First-principles data

Q: What does r2SCAN+rVV10 give for MnFe3Se4 [I-42m]?
A: The total magnetic moment per atom is 0.12 μ_B/atom.

Task: estimate the DFT (r2SCAN) result for BaPb₄WO₈ [F-43m, cubic].
Answer: total magnetic moment per atom 0.00 μ_B/atom

Task: estimate the r2SCAN+rVV10 result for SrBiO₂Cl [P2₁/m, monoclinic].
Answer: total magnetic moment per atom 0.00 μ_B/atom

Q: What does r2SCAN+rVV10 give for SrHgSiSe₄ [Ama2, orthorhombic]?
A: The total magnetic moment per atom is 0.00 μ_B/atom.

Task: estimate the r2SCAN+U result for AgMnSbBr₆ [Pnn2, orthorhombic].
Answer: total magnetic moment per atom 0.00 μ_B/atom

Task: estimate the DFT (PBE) result for SmAgGe [P6₃mc, hexagonal] (remark: 4f moments left out).
Answer: total magnetic moment per atom 0.00 μ_B/atom

Task: estimate the DFT (r2SCAN) result for Mg3V2O8 [R-3m].
Answer: total magnetic moment per atom 0.00 μ_B/atom

Q: What does r2SCAN+rVV10 give for BaPbP₂S₆ [P2₁, monoclinic]?
A: The total magnetic moment per atom is 0.00 μ_B/atom.